Calculated properties

Calculations on interstitial N at the coincidence interface of B20 CoSi(001) with Ru(0001) (one solute atom per 0.96 nm², matched at 5:15 surface cells, rotated by 11.6°, Ru strained by 2.5% and -1.4%) with RPBE (remark: the same calculation in r2SCAN missed its lab check; an idealized interface, with no sites tried inside the Ru; the interface was relaxed in a higher electronic state; the host has moments that may be an artifact; the conductor would break within itself first) yield a change in ideal work of separation per segregant atom, Rice-Wang thermodynamic model, segregant on the CoSi fracture surface (negative if embrittling) of -0.80 eV.
With RPBE, we obtain for interfacial Ag in the Cu(111)/N-TaN(0001) coincidence interface (N-terminated TaN, WC structure type) (one solute atom per 0.66 nm², matched at 4:3 surface cells, rotated by 30°, TaN strained by -0.6% and -0.6%) (remark: the same calculation in r2SCAN missed its lab check; an idealized interface, with no sites tried inside the TaN; the fracture surfaces are metastable) a ΔW_sep per solute atom (Rice-Wang), solute on the Cu fracture surface, negative for embrittlement of -0.41 eV.
Calculations on sigma-5 (310)[001] symmetric tilt grain boundary in fcc Rh with Zn impurity (one solute atom per 0.91 nm²) with RPBE (remark: only its sign in r2SCAN was checked against measurements) yield a free-surface minus interface segregation energy per solute atom (Rice-Wang, negative = embrittling), with the solute at its as-cleaved surface site of -0.19 eV.
With PBEsol, we obtain for C at the (11-22)[1-100] symmetric tilt grain boundary in hcp Ru (one solute atom per 0.95 nm²) (remark: only its sign in r2SCAN was checked against measurements) a solute-induced change in the work of separation per solute atom in the Rice-Wang model, lowest-energy site on either fracture surface (negative = embrittling) of -0.77 eV.